First-principles data

bond scission CH3CH2OH* → CH3CH2O* + H* on Mo(110) bearing 1.1 coadsorbed toluene per nm², 1.75 nm² cell by r2SCAN+rVV10//rev-vdW-DF2 (remark: the same calculation in rev-vdW-DF2 missed its lab check on clean surfaces' barriers; the clean surface's cell may differ in width) => TS energy shift, covered minus clean surface, gas-referenced 0.06 eV
A-type La2O3, O_i–Y_La center, charge -2, on the O site with 4 La at 2.37 to 2.45 Å, atom: Y with 5 O at 2.21 to 2.33 Å, part of the defect by r2SCAN ΔSCF (remark: such values missed their lab check, which had only other elements) => Y 3d core-level binding energy shift relative to substitutional Y on the La site in charge state 0 -0.59 eV, Y 3d BE shift due to initial-state effects, relative to the Y-on-La defect at q = 0 -0.66 eV, final-state component of the Y 3d CLS (vs. Y_La with q = 0) 0.07 eV
amorphous Ga-Zn mixed oxide with a molar Ga-to-Zn ratio of 1:2, O atom (bonded to 1 Ga and 2 Zn; to 1 Ga and 3 Zn without the defect; 2.76 Å from the defect) at an O vacancy (charge +2; the missing O was bonded to 4 Zn; nearest metals Zn at 2.4 Å, Zn at 2.5 Å, Zn at 2.7 Å, Zn at 2.8 Å and Zn at 3.2 Å) by LAK on r2SCAN geometries (remark: such values missed their lab check; a learned potential made the glass) => ¹⁷O quadrupole coupling constant (C_Q) 5.06 MHz
bare NiSi(010), in the setting Pnma, whose b is the shortest axis, C atom (in C2H6Pt; bonded to 3 H and Pt) of reacted Pt(MeCp)Me3 (split into C2H6Pt (on Ni and Si), C6H7 (on Ni and Si) and CH3 (on Si)), coverage 0.89 per nm² by r2SCAN+rVV10 (remark: the thin slab distorts; the surface is metastable, as it has a lower form; other products may be lower) => C-H bond distance 1.09 Å, C-Pt bond distance 2.10 Å, height along the surface normal, measured from the adsorbate-free slab's topmost heavy atom 3.1 Å
α-quartz SiO2 (#154), Li_i–C_O center, net spin 0 μB at charge +3 and 1 μB at charge +2 by DD-r2SCAN (remark: the same atoms are lower as another defect; one charge is never the lowest (negative U); the pair isn't bound at some charges; an unsure charge correction; such barriers missed their lab check, and real ones can be far lower) => classical barrier to hole trapping by the defect in charge state +2, from configuration-coordinate curves 0.31 eV, E_b (Marcus), hole capture, q = +2 0.27 eV
P-4m2 phase of GaAlAs2 in which selenium substitutes for 6.25% of the arsenic atoms (1.4×10²¹ dopants per cm³), ordered alloy, periodic array of neutral dopants, at the undoped r2SCAN lattice, no spin-orbit coupling by TASK on r2SCAN geometries (remark: the same calculation in HSE06 missed its lab check) => optical effective mass along the c axis (undoped host, rigid bands, same electron concentration) 0.422 mₑ, Drude effective mass transverse to the c axis of the dopant-free host with the same number of electrons in rigid bands 0.364 mₑ
potassium interstitial in amorphous TiN, relaxed from the largest voids, mean over sites by RPBE on r2SCAN geometries (remark: not checked against measurements; a learned potential made the glass; the glass settled further at some sites; an estimate, as the glass settled further at some sites) => solution energy relative to bulk K 3.01 eV
perovskite SrZrO3 with 1 In_Zr and 1 Nb_Zr substitutions in 8 formula units, lowest arrangement found, stress-free, space group P-1 by DD-PBE0 on r2SCAN+rVV10 geometries (remark: not checked against measurements) => calculated energy gap 4.68 eV
monoclinic HfO2 (#14), Ta_Hf–Ca_Hf center, charge 0, spin 1/2, about C1 symmetry, nucleus: O with 1 O at 2.12 Å and 4 Hf at 2.21 to 2.36 Å, 2.12 Å from the atom with the most spin by HSE (remark: this charge is never the stable one) => ¹⁷O principal hyperfine coupling constant (smallest in magnitude) -10.7 MHz, ¹⁷O HFC principal value A_ii (second largest in magnitude) -11.5 MHz, ¹⁷O HFC principal value A_ii (greatest in magnitude) -191 MHz, core-polarization contribution to the ¹⁷O isotropic hyperfine coupling constant 51.3 MHz
single-layer GaInSSe2 with the α-In2Se3 structure, layer sequence Se–Ga–S–In–Se from the bottom, relaxed from a polar start, fourfold metal below and sixfold above by GGA-PBEsol (remark: not checked against measurements) => a 3.871 Å, thickness d (outermost atomic plane to outermost atomic plane) 6.28 Å, z_X,mid − (z_M1 + z_M2)/2 0.301 Å, out-of-plane 2D polarization (positive upward) -12.45 pC/m, electrostatic potential difference (top vacuum minus bottom vacuum) -1.406 V
clean Nb(110), ordered monolayer of the phosphonic acid C8H19O3P (R-PO(OH)2 → RPO3H* + ½ H2, R = octyl), 3.72 molecules per nm², 2 per cell by optB88-vdW on rev-vdW-DF2 geometries (remark: not checked against measurements; noisy by about 0.05 eV) => work function of the bare surface 4.71 eV
gaseous CoCp(CO)(NCMe), name: (acetonitrile)(carbonyl)(cyclopentadienyl)cobalt by ωB97M-V//ωB97X-D3(BJ) (remark: spin-contaminated) => weight of Co-centered 3d orbitals in the fragmented anion's excess-electron orbital 66 %, weight of Co-centered 4s orbitals in the fragmented anion's excess-electron orbital 21 %, weight of C-centered 2p orbitals in the fragmented anion's excess-electron orbital 7 %, RMS radius of the excess-electron orbital in the fragmented anion 1.4 Å
short-circuit capacitor model of (001) Hf0.5Zr0.5O2 in the monoclinic P21/c structure, contacted on both sides by IrO2(100) with O termination, 8 cation planes thick, ordered alloy, clamped to the polar phase's lattice, twofold axis a along the polar phase's long axis, rutile IrO2 strained to fit the film, abrupt single-domain model by spin-polarized r2SCAN+rVV10 on geometries relaxed without spin (remark: not checked against measurements; the reference film became distorted at an interface) => E − E_polar for the same capacitor stack 12 meV per formula unit
α-Al2O3 (#167), Ga_Al–C_Al center, charge 0, spin 1/2, about C1 symmetry, nucleus: O with 4 Al at 1.84 to 1.97 Å, 2.57 Å from the atom with the most spin by DD-PBE0 on HSE06 geometries (remark: this charge is never the stable one) => ¹⁷O isotropic hyperfine coupling constant -6.62 MHz, anisotropic part b of the ¹⁷O hyperfine interaction (A∥ = a_iso + 2b) -2.72 MHz, oxygen-17 quadrupole coupling constant (QCC) 2.62 MHz, Voronoi spin population of the atom 0.017 electrons
zinc-blende AlAs (#216), migration of the Sn_Al–v_Al pair, path: the lowest for long-range travel, charge -2 by HSE (remark: a rival form or path lies close; not checked against measurements) => activation volume for migration (positive when the barrier increases with pressure) -1.5 Å³, rate of change of the diffusion barrier with equibiaxial tensile strain in the (001) plane, lowest value over orientations -67 meV/%, highest slope of migration energy vs. tensile biaxial strain in the (001) plane among hop orientations 100 meV/%, min. dE_m/dε over orientations (uniaxial stress ∥ [110], tensile ε > 0) -35 meV/%, max. dE_m/dε over orientations (uniaxial stress ∥ [110], tensile ε > 0) 64 meV/%
H-passivated Si(001)-2×1, reaction Si(SiH3)4(g) + H* → Si(SiH3)3* + SiH4(g) (exchange with a surface group; the two bonds swap partners) at a surface Si atom, 2.36 nm² cell by r2SCAN+rVV10 => change in zero-point energy from the adsorbed initial state to the transition state -0.03 eV, zero-point energy correction to the transition-state energy relative to the separated reactants -0.02 eV, ZPE(adsorbed pre-reaction complex) − ZPE(separated reactants) 0.01 eV, zero-point energy correction to the reaction energy (separated reactants to separated products) -0.03 eV